Simulation summary

[B2GP-PLYP-D3(BJ)//ωB97X-D3(BJ)] gas-phase dissociative electron attachment e⁻ + CoCp(py) → Co(py) + Cp⁻, py: pyridine (remark: not checked against measurements): thermochemical threshold energy at 0 K = 2.19 eV
[ωB97M-V//ωB97X-D3(BJ)] the gas-phase dissociative ionization e⁻ + SiCl3(hfac) → SiCl2(hfac) + Cl⁺ + 2 e⁻, hfac: hexafluoroacetylacetonato (remark: not checked against measurements): thermochemical threshold energy at 0 K = 15.46 eV
[CCSD(T)//ωB97X-D3(BJ)] the gas-phase dissociative ionization e⁻ + Pt(MeCp)Me → PtMe + MeCp⁺ + 2 e⁻ (remark: not checked against measurements; a ground state's spin is unsure): thermochemical threshold energy at 0 K = 10.74 eV
[ωB97M-V//ωB97X-D3(BJ)] gas-phase dissociative ionization e⁻ + S(NHMe)(NEtMe) → S(NHMe) + NEtMe⁺ (rearranged) + 2 e⁻ (remark: not checked against measurements): thermochemical threshold energy at 0 K = 7.30 eV
[B2GP-PLYP-D3(BJ)//ωB97X-D3(BJ)] gas-phase ion-pair formation e⁻ + Cu(MeCp)2 → Cu(MeCp)⁺ + MeCp⁻ + e⁻ (remark: not checked against measurements): thermochemical threshold energy at 0 K = 7.34 eV
[r2SCAN-D4//ωB97X-D3(BJ)] dissociative attachment of an electron to the isolated 1:1 tetrahydrofuran adduct of WOCl₄ to give the WOCl₄⁻ anion and free THF, thf: tetrahydrofuran (remark: not checked against measurements): thermochemical threshold energy at 0 K = -2.53 eV
[ωB97M-V//ωB97X-D3(BJ)] gas-phase ion-pair formation e⁻ + SbMe2(OiPr) → SbMe(OiPr)⁺ + CH3⁻ + e⁻ (remark: not checked against measurements): thermochemical threshold energy at 0 K = 9.50 eV
[B2GP-PLYP-D3(BJ)//ωB97X-D3(BJ)] gas-phase dissociative ionization e⁻ + GaCl2(hmds) → GaCl(hmds) + Cl⁺ + 2 e⁻, hmds: bis(trimethylsilyl)amido (remark: not checked against measurements): thermochemical threshold energy at 0 K = 17.19 eV
[ωB97M-V//ωB97X-D3(BJ)] the gas-phase dissociative electron attachment e⁻ + Te(OH)(OtBu) → Te(OtBu) + OH⁻ (remark: not checked against measurements): thermochemical threshold energy at 0 K = 1.13 eV
[B2GP-PLYP-D3(BJ)//ωB97X-D3(BJ)] gas-phase dissociative ionization e⁻ + Hf(EtCp)(NMe2) → Hf(EtCp) + NMe2⁺ (rearranged) + 2 e⁻ (remark: not checked against measurements; spin-contaminated): thermochemical threshold energy at 0 K = 9.71 eV
[PBE0-D3(BJ)//ωB97X-D3(BJ)] gas-phase dissociative ionization e⁻ + BCl2(hmds) → BCl(hmds) + Cl⁺ + 2 e⁻, hmds: bis(trimethylsilyl)amido (remark: not checked against measurements): thermochemical threshold energy at 0 K = 17.83 eV
[r2SCAN-D4//ωB97X-D3(BJ)] the gas-phase dissociative ionization e⁻ + NbF4(OtBu) → NbF4 + OtBu⁺ (rearranged) + 2 e⁻ (remark: not checked against measurements): thermochemical threshold energy at 0 K = 10.06 eV
[CCSD(T)//ωB97X-D3(BJ)] the gas-phase dissociative ionization e⁻ + HfF4(NCMe) → HfF4 + MeCN⁺ + 2 e⁻, NCMe: acetonitrile (remark: not checked against measurements): thermochemical threshold energy at 0 K = 12.96 eV
[PBE0-D3(BJ)//ωB97X-D3(BJ)] gas-phase dissociative electron attachment e⁻ + Pt(OH)(hfac) → Pt(hfac)⁻ + OH, hfac: hexafluoroacetylacetonato (remark: not checked against measurements; a ground state's spin is unsure): thermochemical threshold energy at 0 K = 1.42 eV
[r2SCAN-D4//ωB97X-D3(BJ)] gas-phase dissociative ionization e⁻ + MnCp(CO)(N2) → MnCp(CO)⁺ + N2 + 2 e⁻ (remark: not checked against measurements; a ground state's spin is unsure): thermochemical threshold energy at 0 K = 7.22 eV
[PBE0-D3(BJ)//ωB97X-D3(BJ)] gas-phase dissociative electron attachment e⁻ + SePhCl → SeCl + Ph⁻ (remark: not checked against measurements): thermochemical threshold energy at 0 K = 2.15 eV